Simulation summary

When the neutral Ge vacancy (V_Ge) in monoclinic LaAlGeO5 in C2/c (supercell size: 48 atoms, reference: pure elements) is calculated with hybrid DFT (HSE06) (remark: doubtful: it includes the strain energy of another functional's geometry), the formation energy E_f is 7.16 eV.